the transition state for diffusion of N into the Si-terminated hexagonal MoSi2(10-11) surface (weakest-bound atom of a 5.6 atoms/nm² N adlayer (4 per supercell), between its preferred adsorption site and its preferred subsurface site in the top 2.15 Å, others still adsorbed) was studied in rev-vdW-DF2 (remark: the layer reconstructs the surface, and other reconstructions may be lower; a whole plane shifted sideways, so it may depend on the slab's size; the saddle leads to a state with another adatom moved), where its largest N-induced displacement of a host atom (all N atoms in the cell combined) equals 0.95 Å and its total host strain energy E_strain from all N atoms in the cell equals 2.63 eV. Within rev-vdW-DF2, C at a subsurface interstitial site of the Al-terminated γ-phase TiAl(110) surface (indices of the four-atom cell, 1.5 C atoms/nm², most stable site 2.15 to 5 Å deep) is found to have a maximum host-atom displacement of 0.13 Å and an elastic energy of the host crystal of 0.18 eV.